Q: What does ωB97X-D3(BJ) give for the exchange reaction YCl₃(g) + Al(C₂H₅)₃(g) → Y(C₂H₅)Cl₂(g) + Al(C₂H₅)₂Cl(g)?
A: The Y-C distance (new bond in the first product) is 2.28 Å, the Y-C Mayer bond order (new bond in the first product) is 0.93, the Hirshfeld charge on the Y in the first product is 0.78 e, the Al-Cl distance (new bond in the second product) is 2.11 Å, the Al-Cl Mayer bond order (new bond in the second product) is 1.14 and the Hirshfeld charge on the Al in the second product is 0.56 e.

Q: What does ωB97X-D3(BJ) give for the gas-phase protolysis YCp3 + HCl → YCp2Cl + CpH?
A: The Y-C distance (reacting bond in the first reactant) is 2.64 Å, the Y-C Mayer bond order (reacting bond in the first reactant) is 1.49, the Hirshfeld charge on the Y in the first reactant is 0.56 e, the H-Cl distance (reacting bond in the second reactant) is 1.28 Å and the H-Cl Mayer bond order (reacting bond in the second reactant) is 0.99.